Simulation summary

At the r2SCAN+rVV10 level, non-crystalline SnGeSiTe (atomic ratio Sn:Ge:Si:Te = 12:29:9:50) (remark: a learned potential made the glass) shows a volumetric mass density of 5.36 g/cm³.
At the r2SCAN level, melt-quenched amorphous Si0.94Zr0.06O0.096N1.27 (remark: a learned potential made the glass) shows a static dielectric constant of 9.034.
At the r2SCAN+rVV10 level, amorphous Zn60Sn23In17 oxide (remark: a learned potential made the glass) shows an optical relative permittivity ε_opt of 4.37 and a static dielectric constant of 15.7.
At the HSE06 level, V_O in non-crystalline InGaZnO4 (mean over sites, Fermi level at the valence band's top, against O2 molecules) (remark: this method failed its lab check; a learned potential made the glass; only 2 of 12 sites gave a value; the carrier often lies away from the defect) shows a formation energy of the defect with charge -2 of 10.47 eV.
According to r2SCAN, a-CuTaSi (atomic ratio Cu:Ta:Si = 67:28:5) (remark: a learned potential made the glass) has a mass per unit volume of 11.513 g/cm³, an average coordination number Z of 12.157, a mean bond length of 2.669 Å and a formation energy E_f of 0.099 eV atom⁻¹.
According to r2SCAN+rVV10, non-crystalline Hf23.2Al9.9Sr9.9O28.5N28.5 (remark: a learned potential made the glass) has a mean Born charge of Al of 2.73 e, a mean Born charge of Hf of 4.24 e, a mean Born charge of N of -2.92 e, a mean Born charge of O of -2.39 e and a mean Born charge of Sr of 2.62 e.
According to r2SCAN, non-crystalline Si27.3Y9.1O54N9.5 (remark: a learned potential made the glass) has an energy of formation of -2.798 eV atom⁻¹.
According to r2SCAN, non-crystalline Sn16Mg11.5Zr7.6Zn3.1O61.8 (remark: a learned potential made the glass) has a static dielectric constant of 14.492.